{"formula": "CsPaOS2", "sg": "P21/m", "xc": "r2SCAN+rVV10", "energy offset between the first and second valence bands [eV]": 0.14}
{"formula": "HgIn4I2Cl2", "sg": "C2/m", "xc": "r2SCAN+rVV10 shifted to the HSE06 gap", "refractive index n for 589 nm light polarised normal to (001)": 2.82, "refractive index n along [010] at λ = 589 nm": 3.93, "refractive index na at 589 nm": 3.46}
{"formula": "C10H8Br2CdCl2N2", "sg": "P21/c", "xc": "hybrid DFT (HSE06)", "calculated band gap Eg [eV]": 4.17}
{"formula": "TiCrCu4Al2", "sg": "P4/mmm", "xc": "DFT (r2SCAN)", "electronic DOS at the Fermi energy [per eV per atom]": 0.33}
{"formula": "Hf2ZrAgN", "sg": "P4/mmm", "xc": "DFT (r2SCAN)", "lightness (L*)": 76, "CIE 1976 a* coordinate": 3, "CIELAB b*": 0.00, "chroma C*": 3}
{"formula": "Ti3NbRh2", "sg": "P4/mmm", "xc": "DFT (r2SCAN)", "Ti 3d partial density of states at the Fermi level per eV per Ti atom": 0.71, "Nb 4d partial density of states at the Fermi level per eV per Nb atom": 0.82, "Rh 4d partial density of states at the Fermi level per eV per Rh atom": 0.40}
{"formula": "Nb5AlSn2", "sg": "I4/mcm", "xc": "DFT (r2SCAN)", "Nb 4d partial density of states at the Fermi level per eV per Nb atom": 0.76, "Al 3p partial density of states at the Fermi level per eV per Al atom": 0.15, "Sn 5s partial density of states at the Fermi level per eV per Sn atom": 0.014, "Sn 5p partial density of states at the Fermi level per eV per Sn atom": 0.13}
{"formula": "LaNiPdSnAs", "sg": "P4/nmm", "xc": "DFT (r2SCAN)", "zz component of the La electric-field-gradient tensor in its principal axis system [×10²¹ V/m²]": -4.14, "lanthanum electric field gradient (EFG) asymmetry parameter": 0.00, "magnitude of the La quadrupole coupling constant [MHz]": 20.6, "frequency of the uppermost La NQR line [MHz]": 4.42, "zz component of the Ni electric-field-gradient tensor in its principal axis system [×10²¹ V/m²]": -1.24, "nickel electric field gradient (EFG) asymmetry parameter": 0.00}